Computed values

Compound, Symmetry, Case, Method, Remark, Result
hydroxylated anatase TiO2(001) slab with 4.7 terminally bound OH per nm² of surface, -, "C atom (bonded to H and 2 N) of intact adsorbed imidazole, coverage 0.78 per nm²", r2SCAN ΔSCF on r2SCAN+rVV10 geometries, not checked against measurements; the real surface's full reconstruction is left out, core-level C 1s binding-energy shift (relative to C bonded to H and 2 N in gaseous imidazole) 0.29 eV; initial-state part of the C 1s shift (relative to C bonded to H and 2 N in gaseous imidazole) 1.71 eV; final-state (screening) part of the C 1s shift (relative to C bonded to H and 2 N in gaseous imidazole) -1.42 eV
h-BN, #194, "(B_N + C_N) complex, at the measured lattice, charge +1, atom: C with 4 B at 1.47 to 1.71 Å, part of the defect", r2SCAN ΔSCF, such values missed their lab check, "C 1s core-level binding energy shift relative to substitutional C on the N site in charge state -1 5.75 eV; initial-state component of the C 1s XPS chemical shift, referenced to carbon substituting for nitrogen in the -1 charge state 6.34 eV; final-state contribution to the C 1s core-level shift relative to C on the N site in charge state -1 -0.59 eV"
α-cristobalite SiO2(101) with 4.9 single silanols per nm², -, "C atom (in C12H31GaN3; bonded to 2 H, N and C; C-N 1.49 Å, C-C 1.51 Å; one of 2 alike) of reacted Ga(NEt2)3 (turned into C12H31GaN3 (with H from the slab, on O)), coverage 0.61 per nm²", PBEsol ΔSCF on r2SCAN+rVV10 geometries, not checked against measurements; other products may be lower, "core-level C 1s binding-energy shift (relative to C bonded to 2 H, N and C in gaseous Ga(NEt2)3) 0.81 eV"
NH2/NH-terminated β-Si3N4(0001) with 6.0 NH2 nm⁻² and 6.0 NH nm⁻², -, "C atom (in C6H16HfN2; bonded to 3 H and N; one of 2 alike) of the adsorbed product of the step N-H* + N-Hf(NEtMe)3* → (N)2Hf(NEtMe)2* + HNEtMe (earlier: Hf(NEtMe)4 binds at N-H and loses NEtMe as HNEtMe), coverage 0.67 per nm²", r2SCAN ΔSCF on r2SCAN+rVV10 geometries, not checked against measurements; the product may have lower forms, "C 1s CLS referenced to C bonded to 3 H and N in free Hf(NMeEt)4, average of 4 like atoms -1.12 eV; initial-state C 1s binding energy shift vs. C bonded to 3 H and N in gas-phase Hf(NEtMe)4, mean of 4 such atoms -0.46 eV; screening contribution to the C 1s CLS relative to gas-phase TEMAHf (C bonded to 3 H and N, averaged over 4 such atoms) -0.66 eV"
surface-hydroxylated (0001) α-Al2O3 (areal density of bridging OH = 15.3 nm⁻²), -, "C atom (bonded to 3 C; 3.8 Å above the adsorbate-free surface's top heavy atom) of intact adsorbed Mg(EtCp)2, coverage 0.73 per nm²", PBEsol ΔSCF on r2SCAN+rVV10 geometries, "not checked against measurements; partly dissociated, with a bond stretched by over 18%", core-level C 1s binding-energy shift (relative to C bonded to 3 C and Mg in gaseous Mg(EtCp)2) -3.07 eV
clean Si0.5Ge0.5(100)-p(2×2) with buckled dimers, -, "C atom (in C4H10AlO; bonded to 3 H and C; one of 2 alike) of reacted AlMe2(OiPr) (split into C4H10AlO (on Ge and Si) and CH3 (on Si)), coverage 0.82 per nm²", HSE06 ΔSCF on r2SCAN+rVV10 geometries, not checked against measurements; one random arrangement of the alloy; other products may be lower, C 1s core-level shift with respect to C bound to 3 H and one C in gas-phase dimethylaluminum isopropoxide (DMAI) 0.03 eV
SiO2 on the polar faces of 4H-SiC (model 4), -, C atom (bonded to 1 C at 1.52 Å and 3 Si at 1.95 Å; 1.5 Å from the defect's centre; 1.3 Å into the 4H-SiC from the interface at the Si face (0001) of 4H-SiC) at a regular C-C bond with added NH (charge +1; spin moment 1 μB; 0.1 Å into the 4H-SiC from the interface at the Si face (0001) of 4H-SiC) in a stack, r2SCAN ΔSCF on HSE06 geometries, "atoms' shifts narrowly missed their lab check; one small model of the interface; the mean of any spin-split line; a bond of the stack has broken; the named bond stays whole, and another breaks", C 1s binding energy shift with respect to the average in the interior of defect-free 4H-SiC 1.73 eV
pristine Al(111), -, "C atom (bonded to 3 H and C; one of 4 alike) of intact adsorbed Hf(NEtMe)4, coverage 0.69 per nm²", RPBE ΔSCF on r2SCAN+rVV10 geometries, "not checked against measurements; the hole is probably overscreened in this small cell; a charge-transfer final state, so the main line may lie higher", "core-level C 1s binding-energy shift (relative to C bonded to 3 H and C in gaseous Hf(NEtMe)4, after adding the adsorbate-free surface's work function) -0.50 eV"
Ir(111) surface with a 1/4 ML (2×2) oxygen overlayer in fcc hollow sites, -, "C atom (bonded to 2 H and 2 C; one of 2 alike) of intact adsorbed (1,3-cyclohexadiene)(methylcyclopentadienyl)iridium, coverage 0.98 per nm²", RPBE ΔSCF on r2SCAN+rVV10 geometries, "not checked against measurements; partly dissociated, with a bond stretched by over 18%; a bond of the surface opens", "core-level C 1s binding-energy shift (relative to C bonded to 2 H and 2 C in gaseous Ir(MeCp)(chd), after adding the adsorbate-free surface's work function) 0.60 eV"
"clean NiSi(010) (Pnma setting, b the shortest axis)", -, "C atom (bonded to 3 H and C; 2.9 Å above the adsorbate-free surface's top heavy atom; one of 2 alike) of intact adsorbed SiH2(NEt2)2, coverage 0.44 per nm²", PBEsol ΔSCF on r2SCAN+rVV10 geometries, "not checked against measurements; the thin slab distorts; the surface is metastable, as it has a lower form", "core-level C 1s binding-energy shift (relative to C bonded to 3 H and C in gaseous SiH2(NEt2)2, after adding the adsorbate-free surface's work function) -0.58 eV"
"Ru(0001)-p(2×2)-O (θ = 1/4, hcp sites)", -, "C atom (bonded to 3 H and Si; C-Si 1.86 Å; one of 2 alike) of intact adsorbed SiMe3(NEt2), coverage 0.99 per nm²", r2SCAN ΔSCF on r2SCAN+rVV10 geometries, not checked against measurements; the hole is probably overscreened in this small cell, "core-level C 1s binding-energy shift (relative to C bonded to 3 H and Si in gaseous SiMe3(NEt2), after adding the adsorbate-free surface's work function) -0.14 eV"
"Si(100)-(2×1), with one H on each dimer atom", -, "C atom (in C5H7NiO2; bonded to 3 H and C; one of 2 alike) of the adsorbed product of the step Si-H* + Ni(acac)2 → Si-Ni(acac)* + Hacac, coverage 0.85 per nm²", PBEsol ΔSCF on r2SCAN+rVV10 geometries, not checked against measurements; the product may have lower forms, core-level C 1s binding-energy shift (relative to C bonded to 3 H and C in gaseous Ni(acac)2) -0.85 eV
clean Ge(100)-p(2×2) surface with asymmetric dimers, -, "C atom (bonded to H and 2 C, and to Ge of the surface; one of 2 alike) of intact adsorbed benzene, coverage 0.78 per nm²", PBEsol ΔSCF on r2SCAN+rVV10 geometries, not checked against measurements, core-level C 1s binding-energy shift (relative to C bonded to H and 2 C in gaseous C6H6) -1.32 eV
hydroxylated (-111) face of monoclinic-phase HfO2 bearing 2.3 terminal and 2.3 bridging OH groups per square nanometer, -, "C atom (in a molecule with no bond to the surface; bonded to 2 H and 2 C; one of 2 alike) of intact adsorbed Ru(EtCp)2, coverage 0.76 per nm²", PBEsol ΔSCF on r2SCAN+rVV10 geometries, not checked against measurements, core-level C 1s binding-energy shift (relative to C bonded to 2 H and 2 C in gaseous Ru(EtCp)2) -0.30 eV
monoclinic ZrO2(-111) hydroxylated to 4.5 bridged OH groups/nm², -, "C atom (bonded to O and Co; one of 2 alike) of intact adsorbed CoCp(CO)2, coverage 0.75 per nm²", r2SCAN ΔSCF on r2SCAN+rVV10 geometries, "not checked against measurements; less sure, as electrons probably drifted into a level that the hole pulls down", core-level C 1s binding-energy shift (relative to C bonded to O and Co in gaseous CoCp(CO)2) -0.39 eV; final-state (screening) part of the C 1s shift (relative to C bonded to O and Co in gaseous CoCp(CO)2) -1.18 eV
"ZnO(0001) (wurtzite, hydroxylated, 5.6 bridging OH/nm²)", -, "C atom (in C10H14InO4; bonded to 3 H and C; one of 4 alike) of the adsorbed product of the step O-H* + In(acac)3 → O-In(acac)2* + Hacac, coverage 0.92 per nm²", PBEsol ΔSCF on r2SCAN+rVV10 geometries, not checked against measurements; the slab has an unscreened polarization field; the product may have lower forms, core-level C 1s binding-energy shift (relative to C bonded to 3 H and C in gaseous In(acac)3) -1.47 eV
"bare diamond(100), with symmetric dimers (2×1)", -, "C atom (in CH3; bonded to 3 H, and to C of the surface) of reacted SiMe3(NMe2) (split into C4H12NSi (on C) and CH3 (on C)), coverage 0.99 per nm²", r2SCAN ΔSCF on r2SCAN+rVV10 geometries, not checked against measurements; other products may be lower, "ΔEB(C 1s) relative to C bound to one Si and 3 H in gaseous (CH3)3SiN(CH3)2 0.17 eV; initial-state C 1s binding-energy shift vs. C bound to 3 H and Si in gas-phase (dimethylamino)trimethylsilane (DMATMS) 1.70 eV; electronic relaxation component of the C 1s core-electron binding energy (CEBE) shift from C coordinated by 3 H and one Si in gas-phase N,N-dimethyltrimethylsilylamine -1.53 eV"
bare MgO(100), -, "C atom (bonded to 2 C and F, and to Mg of the surface) of intact adsorbed hexafluorobutadiene, coverage 0.71 per nm²", r2SCAN ΔSCF on r2SCAN+rVV10 geometries, "not checked against measurements; at best metastable, as a reacted form is lower", C 1s BE shift referenced to C bonded to 2 C and F in gas-phase C4F6 -3.95 eV; initial-state part of the C 1s shift (relative to C bonded to 2 C and F in gaseous C4F6) -2.73 eV; final-state (screening) part of the C 1s shift (relative to C bonded to 2 C and F in gaseous C4F6) -1.22 eV
adsorbate-free cubic-phase TaN(100) with structural distortion, -, "C atom (bonded to 3 H and In) of intact adsorbed InMe3, coverage 0.65 per nm²", PBEsol ΔSCF on r2SCAN+rVV10 geometries, "not checked against measurements; the thin slab distorts; the surface is metastable, as it has a lower form; the slab is probably too thin, so it may be 0.4 eV off; at best metastable, as a reacted form is lower", work-function-corrected C 1s BE shift (adsorbate-free surface Φ added) relative to C coordinated to 3 H and one In in trimethylindium (TMI) vapor -1.62 eV
bare AlN (10-10) substrate, -, "C atom (in C9H17HfN2; bonded to H, 2 C and Hf; one of 5 alike) of reacted HfCp(NMe2)3 (split into C9H17HfN2 (on Al and N) and C2H6N (on Al)), coverage 0.59 per nm²", PBEsol ΔSCF on r2SCAN+rVV10 geometries, not checked against measurements; other products may be lower, "BE(C 1s) − BE(C 1s of C bonded to H, 2 C and Hf in gaseous HfCp(NMe2)3) 0.13 eV"
"TiN(111), with a full layer of NH in the places of the next N", -, "C atom (bonded to 3 F and C; C-F 1.35 to 1.36 Å, C-C 1.49 Å) of intact adsorbed hexafluoroacetylacetone (enol), coverage 1.08 per nm²", RPBE ΔSCF on r2SCAN+rVV10 geometries, not checked against measurements; an idealized termination; a bond of the surface opens, "core-level C 1s binding-energy shift (relative to C bonded to 3 F and C in gaseous Hhfac, 1.34, 1.34, 1.34 and 1.52 Å from its heavy neighbours, after adding the adsorbate-free surface's work function) -4.59 eV"
pristine Rh(111), -, "C atom (bonded to H, 2 C and Co; one of 3 alike) of intact adsorbed CoCp2, coverage 1.01 per nm²", RPBE ΔSCF on r2SCAN+rVV10 geometries, "not checked against measurements; partly dissociated, with a bond stretched by over 18%; includes a rearrangement of the slab", work-function-corrected C 1s binding energy shift vs. C with 4 bonded H neighbours in CH4 vapour (Φ of the adsorbate-free surface added) -1.50 eV
bare InP (110) substrate, -, "C atom (in C2H5; bonded to 2 H and C, and to In of the surface) of the adsorbed product of the step ZnEt2 → ZnEt* + Et*, coverage 0.68 per nm²", r2SCAN ΔSCF on r2SCAN+rVV10 geometries, not checked against measurements; the product may have lower forms, C 1s XPS binding-energy shift relative to C bonded to 3 H and C in gaseous diethylzinc (DEZ) -2.27 eV; initial-state part of the C 1s shift (relative to C bonded to 3 H and C in gaseous ZnEt2) 0.40 eV; final-state contribution to the C 1s core-level binding-energy shift relative to C bonded to 3 H and C in gas-phase ZnEt2 -2.67 eV
bare Mo(110), -, "C atom (bonded to O and 2 C; one of 2 alike) of intact adsorbed Ru(acac)3, coverage 0.65 per nm²", r2SCAN ΔSCF on r2SCAN+rVV10 geometries, "not checked against measurements; partly dissociated, with a bond stretched by over 18%; at best metastable, as a reacted form is lower; a charge-transfer final state, so the main line may lie higher", "work-function-corrected C 1s binding energy shift vs. C with 4 bonded H neighbours in CH4 vapour (Φ of the adsorbate-free surface added) -0.20 eV; final-state (FS) term of the C 1s CLS (ref. C bound to 4 H in CH4 gas, adsorbate-free surface WF added) -4.27 eV"